Within r2SCAN ΔSCF on r2SCAN+rVV10 geometries, a C atom (bonded to 3 H and C; 5.5 Å above the adsorbate-free surface's top heavy atom; one of 3 alike) of intact adsorbed Si(OEt)4 on Ru(0001)-(2×2) with 0.25 ML of O in hcp sites (θ = 0.99 nm⁻²) (remark: not checked against measurements; the hole is probably overscreened in this small cell; a charge-transfer final state, so the main line may lie higher) is found to have a core-level C 1s binding-energy shift (relative to C bonded to 3 H and C in gaseous Si(OEt)4, after adding the adsorbate-free surface's work function) of 1.16 eV and a final-state (screening) part of the C 1s shift (relative to C bonded to 3 H and C in gaseous Si(OEt)4, after adding the adsorbate-free surface's work function) of -0.60 eV.
A C atom (bonded to 2 H, C and Ga, and to Ti of the surface; one of 2 alike) of intact adsorbed GaEt3 on bare, unpassivated (100) TiN (θ = 0.86 nm⁻²) was studied in r2SCAN ΔSCF on r2SCAN+rVV10 geometries (remark: not checked against measurements; the hole is probably overscreened in this small cell), where its core-level C 1s binding-energy shift (relative to C bonded to 2 H, C and Ga in gaseous GaEt3, after adding the adsorbate-free surface's work function) equals -2.09 eV and its final-state (screening) part of the C 1s shift (relative to C bonded to 2 H, C and Ga in gaseous GaEt3, after adding the adsorbate-free surface's work function) equals -2.00 eV.
A C atom (in C5H13O2Si; bonded to 2 H, C and Si) of the adsorbed product of the step O-H* + Si(nPr)(OMe)3 → O-Si(nPr)(OMe)2* + MeOH on hydroxylated monoclinic HfO2(-111), with 2.3 terminal OH and 2.3 bridging OH per nm² (coverage 0.76 per nm²) was studied in PBEsol ΔSCF on r2SCAN+rVV10 geometries (remark: not checked against measurements; the product may have lower forms), where its core-level C 1s binding-energy shift (relative to C bonded to 2 H, C and Si in gaseous Si(nPr)(OMe)3) equals -0.99 eV.
A C atom (in C5H10O2; bonded to 4 C) of reacted tBuCOOH (turned into C6H13O2 (with CH3 from the slab, on Si)) on α-cristobalite SiO2(101) with 2.4 OSiMe3 and 2.4 OH per nm² (coverage 0.61 per nm²) was studied in r2SCAN ΔSCF on r2SCAN+rVV10 geometries (remark: not checked against measurements; one of several forms of this termination; other products may be lower), where its core-level C 1s binding-energy shift (relative to C bonded to 4 C in gaseous tBuCOOH) equals -1.10 eV, its initial-state part of the C 1s shift (relative to C bonded to 4 C in gaseous tBuCOOH) equals -0.26 eV and its final-state (screening) part of the C 1s shift (relative to C bonded to 4 C in gaseous tBuCOOH) equals -0.84 eV.